[DFT (r2SCAN)] IrNi2Mg in Cmmm: ε2 at 3 eV excluding the intraband (Drude) term = 11, ε2 at 5 eV excluding the intraband (Drude) term = 5.8
[DFT (r2SCAN)] Zr2Ba2O5 in P4/mmm: density of states at the Fermi energy = 0.056 per eV per atom
[r2SCAN+rVV10] GaScBa2Se5 in Cmc2_1: first-order pressure coefficient of the electronic gap = -26.5 meV/GPa, computed slope of Eg versus the natural logarithm of volume = 1.12 eV, computed volume deformation potential of the minimum direct band gap = 1.12 eV, bulk modulus (K) = 42.1 GPa
[DFT (r2SCAN)] CsCl-type MgPr: mean Bader effective charge QB of Pr = 0.60 e, mean Bader effective charge QB of Mg = -0.60 e
[DFT (r2SCAN)] InPt2Mg2 in Immm: ε2 at 0.5 eV excluding the intraband (Drude) term = 60, ε2 at 0.75 eV excluding the intraband (Drude) term = 29, ε2 at 1 eV excluding the intraband (Drude) term = 12, ε2 at 1.25 eV excluding the intraband (Drude) term = 7.1, ε2 at 1.5 eV excluding the intraband (Drude) term = 4.7, ε2 at 2 eV excluding the intraband (Drude) term = 4.8
[DFT (r2SCAN)] In4PtCa in Cmcm: bulk modulus = 67 GPa
[r2SCAN+rVV10 shifted to the HSE06 gap] AlSbO3 in R-3: E_onset (direct absorption, α = 1/μm) = 4.73 eV, computed optical absorption onset relative to Eg = 0.91 eV, E_onset (direct absorption, α = 10/μm) = 4.77 eV, 589 nm absorption coefficient due to k-conserving transitions = 0.00 per μm, limiting efficiency of a 0.5-micrometre-thick solar cell based on the direct absorption spectrum = 0.0 %
[DFT (r2SCAN)] PtCa2Li3O6 in C2/m: shortest Li–O distance = 1.98 angstrom, shortest Pt–O distance = 2.00 angstrom, shortest Ca–O distance = 2.31 angstrom
[DFT (r2SCAN)] In2PtPd6 in Fmmm: ε2 at 3 eV excluding the intraband (Drude) term = 9.3, ε2 at 5 eV excluding the intraband (Drude) term = 5.9
[r2SCAN+rVV10] HfPu3K4Te8 in R-3m: computed band-gap energy (incl. SOC) = 0.00 eV
[r2SCAN+U] LiCrVP2O10H2 in P1: electron effective mass mn* (density of states) = 5.9 m_e, NC (300 K) = 3.6e+20 cm⁻³, energy separation to the next conduction band of the same spin = 0.17 eV, opposite-spin CB edge relative to the overall CB minimum = 0.84 eV, hole effective mass mh* = 4.2 m_e, m*_DOS,h = 4.3 m_e
[r2SCAN+rVV10] C18H18GeSn in P-1: electron effective mass mn* (density of states) = 3.7 m_e, NC (300 K) = 1.8e+20 cm⁻³, splitting between the lowest and second-lowest conduction bands = 0.00 eV, hole effective mass mh* = 10 m_e, m*_DOS,h = 11 m_e, hole effective density of states (Nv) at room temperature = 8.7e+20 cm⁻³